Simulation summary

PBEsol gives Cs2GeCl2I2 [I4/mmm] (using the Cs2SnCl2I2 cell parameters) a lowest optical phonon at the zone centre (negative if imaginary) of -150.1 cm⁻¹.
HSE06 predicts that MgTiN2 [R-3m] has a computed smallest direct gap of 2.586 eV.
PBEsol gives CaFeOTe [P21/m] (using the CaFeOSe cell parameters) (remark: doubtful: differences from other cells or methods may come from unequal k-meshes, smearings or other settings) a largest spin moment on one atom of 2.823 μB.
r²SCAN-L gives La3FeRu2Co6 [C2/m] a magnetic moment of 0.81 μB/atom.
PBEsol predicts that CoNi2Ag [R-3m] has a lowest optical phonon at the zone centre (negative if imaginary) of 71.62 cm⁻¹.
MACE-MPA-0 (machine-learned potential) gives RhCu3 [P-6m2] a volume of 12.8 Å³/atom.
r2SCAN predicts that Pd2InGa [Fm-3m] has a formation energy of -0.53 eV/atom.
LDA (VWN) predicts that V5Ru [Cmmm] has a computed band gap of 0.00 eV.
HISS predicts that TiNbC2 [P-6m2] has a computed band gap of 0.00 eV.
r²SCAN+D3(BJ) predicts that InAlGa2TeSe3 [Cm] (under biaxial strain of +1.6% in the (100) plane) has an energy relative to the unstrained cell of 4.200 meV/atom and a mean in-plane stress, positive in tension of 1.489 GPa.
PET-OMat-S (machine-learned potential) predicts that GaAl2As2Sb [I-4m2] (under uniaxial strain of +1.5% in the [100] direction) has an energy relative to the unstrained cell of 1.600 meV/atom and a uniaxial stress, positive in tension of 1.312 GPa.
PBEsol predicts that CaLaPd2As2 [P-3m1] (under uniaxial strain of +1.2% in the [11-20] direction) has a volume of 21.3 Å³/atom.